First-principles data

Task: estimate the r2SCAN+rVV10 shifted to the HSE06 gap result for triclinic C₁₅H₁₇N₅S₂ [P1̄].
Answer: static refractive index n(0) 1.86, ε_∞ 3.45, n(589 nm) 1.93, optical birefringence (λ → ∞) 0.275, birefringence at a wavelength of 589 nm 0.334 and ν_d 14

Task: estimate the r2SCAN+rVV10 shifted to the HSE06 gap result for Na6ICl5 [C2/m].
Answer: static refractive index n(0) 1.65, ε_∞ 2.72, n(589 nm) 1.67, optical birefringence (λ → ∞) 0.001, birefringence at a wavelength of 589 nm 0.001 and ν_d 41

Q: What does r2SCAN+U shifted to the HSE06 gap give for monoclinic MnBO₃ [P2₁/m]?
A: The static refractive index n(0) is 2.03, the ε_∞ is 4.13, the n(589 nm) is 2.12, the optical birefringence (λ → ∞) is 0.281, the birefringence at a wavelength of 589 nm is 0.326 and the ν_d is 13.

Task: estimate the r2SCAN shifted to the HSE06 gap result for monoclinic Ca₄TbO(BO₃)₃ [Cm].
Answer: static refractive index n(0) 1.71, ε_∞ 2.93, n(589 nm) 1.73, optical birefringence (λ → ∞) 0.029, birefringence at a wavelength of 589 nm 0.030 and ν_d 59

Q: What does r2SCAN+rVV10 shifted to the HSE06 gap give for C28H32MnN10O8 [P-1]?
A: The static refractive index n(0) is 1.67, the ε_∞ is 2.79, the n(589 nm) is 1.70, the optical birefringence (λ → ∞) is 0.122, the birefringence at a wavelength of 589 nm is 0.130 and the ν_d is 39.

Q: What does r2SCAN+U shifted to the HSE06 gap give for Ag3CrF6 [R-3c]?
A: The static refractive index n(0) is 1.67, the ε_∞ is 2.79, the n(589 nm) is 1.69, the optical birefringence (λ → ∞) is 0.022, the birefringence at a wavelength of 589 nm is 0.024 and the ν_d is 39.

Q: What does r2SCAN+rVV10 shifted to the HSE06 gap give for trigonal RbTlS [P3m1]?
A: The static refractive index n(0) is 2.33, the ε_∞ is 5.44, the n(589 nm) is 2.58, the optical birefringence (λ → ∞) is 0.063, the birefringence at a wavelength of 589 nm is 0.003 and the absorption threshold for vertical transitions at α = 1 μm⁻¹ is 2.28 eV.

Q: What does r2SCAN shifted to the HSE06 gap give for monoclinic (H₃O)K(HSO₄)₂ [P2₁/c]?
A: The static refractive index n(0) is 1.50, the ε_∞ is 2.24, the n(589 nm) is 1.51, the optical birefringence (λ → ∞) is 0.065, the birefringence at a wavelength of 589 nm is 0.067 and the ν_d is 88.

Task: estimate the r2SCAN+U+rVV10 shifted to the HSE06 gap result for tetragonal K₃CoBr₅ [I4/mcm].
Answer: static refractive index n(0) 1.72, ε_∞ 2.96, n(589 nm) 1.75, optical birefringence (λ → ∞) 0.016, birefringence at a wavelength of 589 nm 0.018 and ν_d 31

Q: What does r2SCAN+rVV10 shifted to the HSE06 gap give for monoclinic CuIn₅Se₈ [C2]?
A: The static refractive index n(0) is 2.75, the ε_∞ is 7.56, the n(589 nm) is 3.06, the optical birefringence (λ → ∞) is 0.071, the birefringence at a wavelength of 589 nm is 0.109 and the absorption threshold for vertical transitions at α = 1 μm⁻¹ is 1.13 eV.

Q: What does r2SCAN+rVV10 shifted to the HSE06 gap give for hexagonal ordered Rb₀.₅K₀.₅Se [P6̄2m]?
A: The static refractive index n(0) is 1.91, the ε_∞ is 3.63, the n(589 nm) is 1.99, the optical birefringence (λ → ∞) is 0.384, the birefringence at a wavelength of 589 nm is 0.459 and the absorption threshold for vertical transitions at α = 1 μm⁻¹ is 3.98 eV.

Q: What does r2SCAN shifted to the HSE06 gap give for rhombohedral NaCa₃IrO₆ [R3̄c]?
A: The static refractive index n(0) is 2.55, the ε_∞ is 6.52, the n(589 nm) is 1.61, the optical birefringence (λ → ∞) is 0.393, the birefringence at a wavelength of 589 nm is 1.604 and the absorption threshold for vertical transitions at α = 1 μm⁻¹ is 1.42 eV.